LAK on r2SCAN geometries run on amorphous In-Zn mixed oxide with a molar In-to-Zn ratio of 1:1, O atom (bonded to 4 In; 3.94 Å from the defect) at interstitial H (charge -1; as H on metal; nearest metals In at 1.8 Å, In at 2.0 Å, In at 2.9 Å, In at 2.9 Å and In at 3.0 Å) (remark: such values missed their lab check; a learned potential made the glass; usually not the lowest form at this charge) finished: ¹⁷O NMR quadrupolar coupling parameter C_Q = -1.61 MHz